reduced-density amorphous InGaZnO₄ (ρ = 5.53 g cm⁻³), H atom (neighbours Ga at 1.57 Å (which has 3 O); nearest O at 2.61 and 2.75 Å) at an O vacancy holding one H (charge -1; as H on metal; the missing O was bonded to 2 In and 1 Ga; nearest metals In at 1.9 Å, Ga at 1.9 Å, In at 2.1 Å, Zn at 3.9 Å and Zn at 3.9 Å)
functional: HSE06 on r2SCAN geometries
remark: such values missed their lab check, which had only other elements; a learned potential made the glass; metals trap two of the electrons, and in HSE06 such forms are almost never as stable as charge +1
C_Q(²H): 0.073 MHz
electric field gradient asymmetry parameter: 0.07